Computed values

When ZrSiAs in P4/nmm is calculated with DFT-r2SCAN, the PDOS(E$_{F}$) of zirconium 4d orbitals per eV per atom of Zr is 0.38, the PDOS(E$_{F}$) of silicon 3p orbitals per eV per atom of Si is 0.18, the PDOS(E$_{F}$) of arsenic 4s orbitals per eV per atom of As is 0.010 and the PDOS(E$_{F}$) of arsenic 4p orbitals per eV per atom of As is 0.27.

We ran DFT-r2SCAN on Cu$_{4}$ZrY$_{5}$ in P4/mmm and found that its PDOS(E$_{F}$) of yttrium 4d orbitals per eV per atom of Y is 0.69, its PDOS(E$_{F}$) of zirconium 4d orbitals per eV per atom of Zr is 1.19 and its PDOS(E$_{F}$) of copper 3d orbitals per eV per atom of Cu is 0.080.

When Y$_{4}$NBr$_{3}$Cl$_{2}$ in C2/m is calculated with r2SCAN+rVV10, the PDOS(E$_{F}$) of yttrium 4d orbitals per eV per atom of Y is 0.15, the PDOS(E$_{F}$) of nitrogen 2p orbitals per eV per atom of N is 0.008, the PDOS(E$_{F}$) of bromine 4p orbitals per eV per atom of Br is 0.008 and the PDOS(E$_{F}$) of chlorine 3p orbitals per eV per atom of Cl is 0.005.

We ran DFT-r2SCAN on YRh3Si2 in Imma and found that its PDOS(E$_{F}$) of yttrium 4d orbitals per eV per atom of Y is 0.23, its PDOS(E$_{F}$) of rhodium 4d orbitals per eV per atom of Rh is 0.13 and its PDOS(E$_{F}$) of silicon 3p orbitals per eV per atom of Si is 0.10.

We ran DFT-r2SCAN on Ni$_{9}$Mg$_{2}$Sr in R$\bar{3}$m and found that its PDOS(E$_{F}$) of strontium 4d orbitals per eV per atom of Sr is 0.26 and its PDOS(E$_{F}$) of nickel 3d orbitals per eV per atom of Ni is 0.85.

When GaTaTiC in P$\bar{6}$m2 is calculated with DFT-r2SCAN, the PDOS(E$_{F}$) of titanium 3d orbitals per eV per atom of Ti is 0.62, the PDOS(E$_{F}$) of tantalum 5d orbitals per eV per atom of Ta is 0.36, the PDOS(E$_{F}$) of gallium 4s orbitals per eV per atom of Ga is 0.008, the PDOS(E$_{F}$) of gallium 4p orbitals per eV per atom of Ga is 0.12 and the PDOS(E$_{F}$) of carbon 2p orbitals per eV per atom of C is 0.028.

We ran DFT-r2SCAN on Ni$_{2}$TiScH$_{6}$ in Amm2 and found that its PDOS(E$_{F}$) of scandium 3d orbitals per eV per atom of Sc is 0.45, its PDOS(E$_{F}$) of titanium 3d orbitals per eV per atom of Ti is 1.03, its PDOS(E$_{F}$) of nickel 3d orbitals per eV per atom of Ni is 0.64 and its PDOS(E$_{F}$) of hydrogen 1s orbitals per eV per atom of H is 0.029.

We ran DFT-r2SCAN on RhMgBaSi in P4/nmm and found that its PDOS(E$_{F}$) of barium 5d orbitals per eV per atom of Ba is 0.53, its PDOS(E$_{F}$) of rhodium 4d orbitals per eV per atom of Rh is 0.15 and its PDOS(E$_{F}$) of silicon 3p orbitals per eV per atom of Si is 0.17.

We ran DFT-r2SCAN on Bi$_{2}$RhSc in P4/nmm and found that its PDOS(E$_{F}$) of scandium 3d orbitals per eV per atom of Sc is 0.54, its PDOS(E$_{F}$) of rhodium 4d orbitals per eV per atom of Rh is 0.72, its PDOS(E$_{F}$) of bismuth 6s orbitals per eV per atom of Bi is 0.027 and its PDOS(E$_{F}$) of bismuth 6p orbitals per eV per atom of Bi is 0.32.

We ran DFT-r2SCAN on Pt2Cu3Ga in C2/c and found that its PDOS(E$_{F}$) of platinum 5d orbitals per eV per atom of Pt is 0.24, its PDOS(E$_{F}$) of copper 3d orbitals per eV per atom of Cu is 0.11, its PDOS(E$_{F}$) of gallium 4s orbitals per eV per atom of Ga is 0.096 and its PDOS(E$_{F}$) of gallium 4p orbitals per eV per atom of Ga is 0.30.

We ran DFT-r2SCAN on ScIrAs in P-62m and found that its PDOS(E$_{F}$) of scandium 3d orbitals per eV per atom of Sc is 0.67, its PDOS(E$_{F}$) of iridium 5d orbitals per eV per atom of Ir is 0.55, its PDOS(E$_{F}$) of arsenic 4s orbitals per eV per atom of As is 0.057 and its PDOS(E$_{F}$) of arsenic 4p orbitals per eV per atom of As is 0.18.

We ran DFT-r2SCAN on Al$_{4}$Rh$_{5}$Mn in P4/mmm and found that its PDOS(E$_{F}$) of manganese 3d orbitals per eV per atom of Mn is 0.14, its PDOS(E$_{F}$) of rhodium 4d orbitals per eV per atom of Rh is 0.18 and its PDOS(E$_{F}$) of aluminum 3p orbitals per eV per atom of Al is 0.088.